Computed values

* monoclinic HfO2 in P21/c, Sn on Hf's site next to W on Hf's site, charge +1, spin 1/2, about C1 symmetry, nucleus: Hf with 7 O at 2.04 to 2.29 Å, 3.42 Å from the atom with the most spin: r²SCAN on HSE06 geometries site spin magnetisation (Voronoi-cell integration) 0.006 electrons